First-principles data

r²SCAN predicts that Ir₄Nb₃Ti (P4/mmm, tetragonal) has a mean interband ε2 from 800 to 2500 nm of 32. r²SCAN+rVV10 gives LaYBi (I4/mmm) a mean interband ε2 from 800 to 2500 nm of 24. r²SCAN gives Ga₂Zn₄Zr₃ (C2/m, monoclinic) a mean interband ε2 from 800 to 2500 nm of 22. r²SCAN predicts that UAs (R-3m) has a mean interband ε2 from 800 to 2500 nm of 15. r²SCAN predicts that AuPt₂Hf₂ (P4/mbm, tetragonal) has a mean interband ε2 from 800 to 2500 nm of 34. r²SCAN gives AlFeNi₂ (I4/mmm, tetragonal) a mean interband ε2 from 800 to 2500 nm of 12. r²SCAN gives Ni₄Zr₂HfSi₄ (Immm, orthorhombic) a mean interband ε2 from 800 to 2500 nm of 32. r²SCAN predicts that Ru₅Nb₂TaB₂ (P4/mbm, tetragonal) has a mean interband ε2 from 800 to 2500 nm of 14.